Computed values

## Sr2AlOsF12 (R-3)
the spin-polarised Bethe-Salpeter equation (on G0W0's levels from HSE06) results
energy of the lowest d-d exciton by the Bethe-Salpeter equation: 4.44 eV

## rhombohedral HgBe₄TeSe₃ (R3m)
r2SCAN meta-GGA results
volume: 19.8 Å³ per atom

## tetragonal Cd₃Se₄ (P-42₁m)
r2SCAN+D4 results
shear modulus: 16 GPa
Young's modulus: 42 GPa

## NbTeS4 (Cmc21)
r2SCAN, from the optical spectrum results
plasma energy of the free electrons: 3.20 eV

## monoclinic MgTiO₂ (C2/m)
r2SCAN+U results
shear modulus: 125 GPa
Young's modulus: 302 GPa

## Ruddlesden-Popper Ca₄Ti₃O₁₀
r2SCAN meta-GGA results
electronic permittivity by r2SCAN: 5.07

## monoclinic Ti₂O₃ (Cc)
r2SCAN+U results
computed Kane energy of the transition across the least direct gap: 0.08 eV
computed height of the onset of absorption above the band gap: 0.06 eV
birefringence at 589 nm: 0.332
refractive index at 589 nm: 2.29

## tetragonal CuReO₄ (I-4), (1 1 2) face
r2SCAN+U results
surface energy: 0.16 J/m²